Q: What does DFT-PBEsol give for monoclinic Na2LaBiS4 (P2/m, No. 10)?
A: The transverse speed of sound in a polycrystal is 2.348 km/s and the elastic Debye temperature is 268.7 K.

Q: What does PET-MAD-S 1.6 (machine-learned potential) give for tetragonal ordered Ba0.5Ca0.5WO4 (I-4, No. 82)?
A: The transverse speed of sound in a polycrystal is 2.176 km/s and the elastic Debye temperature is 294.9 K.

Q: What does DFT-PBEsol give for rhombohedral CoAlF6 (R-3, No. 148)?
A: The transverse speed of sound in a polycrystal is 3.558 km/s and the elastic Debye temperature is 509.3 K.

Task: estimate the HISS+SOC result for orthorhombic NaBiHf2O6 (Imm2, No. 44).
Answer: transverse speed of sound in a polycrystal 3.169 km/s and elastic Debye temperature 443.1 K

Task: estimate the DFT-PBEsol result for GaAlPN (Pmm2).
Answer: transverse speed of sound in a polycrystal 4.063 km/s and elastic Debye temperature 545.3 K

Task: estimate the DFT-HSE06 result for monoclinic ordered Mg0.5Cd0.5Te0.25S0.75 (Cm, No. 8).
Answer: transverse speed of sound in a polycrystal 2.148 km/s and elastic Debye temperature 241.4 K

Q: What does DFT-r2SCAN give for monoclinic ordered LiGaS0.5Se1.5 (C2, No. 5)?
A: The transverse speed of sound in a polycrystal is 2.304 km/s and the elastic Debye temperature is 271.2 K.

Task: estimate the DFT-PBEsol result for monoclinic AgHg2GaSe3S (Cm, No. 8).
Answer: transverse speed of sound in a polycrystal 1.554 km/s and elastic Debye temperature 176.9 K

Q: What does rVV10 give for triclinic CaPbCl2I2 (P-1, No. 2)?
A: The transverse speed of sound in a polycrystal is 1.008 km/s and the elastic Debye temperature is 102.6 K.

Q: What does PET-MAD-S 1.6 (machine-learned potential) give for orthorhombic Na3Li3TePo2 (Imm2, No. 44)?
A: The transverse speed of sound in a polycrystal is 1.583 km/s and the elastic Debye temperature is 171.1 K.

Q: What does DFT-PBEsol give for triclinic ordered Hf0.5Zr0.5Ta0.5Nb2.5S6 (P1, No. 1)?
A: The transverse speed of sound in a polycrystal is 2.915 km/s and the elastic Debye temperature is 351.7 K.

Q: What does DFT-r2SCAN give for orthorhombic ordered Sn0.25Si0.75 (Fmm2, No. 42)?
A: The transverse speed of sound in a polycrystal is 3.455 km/s and the elastic Debye temperature is 392.8 K.

Q: What does DFT-HSE06 give for TiAuZnAl (Pmmm)?
A: The transverse speed of sound in a polycrystal is 2.627 km/s and the elastic Debye temperature is 348.7 K.

Task: estimate the DFT-PBEsol result for orthorhombic Ag2CdSiS2Se2 (Fmm2, No. 42).
Answer: transverse speed of sound in a polycrystal 1.802 km/s and elastic Debye temperature 212.3 K

Task: estimate the DFT-PBEsol result for Sr2SnSiO6 (P21).
Answer: transverse speed of sound in a polycrystal 2.730 km/s and elastic Debye temperature 365.9 K

Q: What does SG4 give for monoclinic ordered Cs0.5Rb0.5Br2 (C2/m, No. 12)?
A: The transverse speed of sound in a polycrystal is 0.917 km/s and the elastic Debye temperature is 87.02 K.

Task: estimate the PET-OMat-S (machine-learned potential) result for Ba4AlGaTe8 (Pm).
Answer: transverse speed of sound in a polycrystal 1.564 km/s and elastic Debye temperature 154.2 K

Q: What does DFT-PBEsol give for Al6NP5 (P3m1)?
A: The transverse speed of sound in a polycrystal is 4.088 km/s and the elastic Debye temperature is 512.9 K.

Task: estimate the DFT-r2SCAN result for LaBiV2O8 (I-4m2).
Answer: transverse speed of sound in a polycrystal 2.547 km/s and elastic Debye temperature 348.1 K

Q: What does DFT-PBEsol give for trigonal Ba2SrZrAl2O9 (P-3m1, No. 164)?
A: The transverse speed of sound in a polycrystal is 3.723 km/s and the elastic Debye temperature is 533.2 K.

Q: What does PET-OMAD-S (machine-learned potential) give for monoclinic ordered Hf2AlSi0.5Ge1.5 (Cm, No. 8)?
A: The transverse speed of sound in a polycrystal is 2.567 km/s and the elastic Debye temperature is 329.9 K.

Q: What does SOGGA11 give for trigonal SrOsRuO6 (P312, No. 149)?
A: The transverse speed of sound in a polycrystal is 2.355 km/s and the elastic Debye temperature is 319.7 K.

Q: What does DFT-PBEsol give for monoclinic ordered MgSiP1.5Sb0.5 (C2, No. 5)?
A: The transverse speed of sound in a polycrystal is 3.039 km/s and the elastic Debye temperature is 358.2 K.

Q: What does DFT-PBEsol give for Ca2Sn4Se5S (Cmmm)?
A: The transverse speed of sound in a polycrystal is 2.393 km/s and the elastic Debye temperature is 268.5 K.